Task: estimate the r2SCAN result for TbAl2Si2 [P-3m1].
Answer: resistivity times mean free path along worst axis 99.8 ×10⁻¹⁶ Ω m²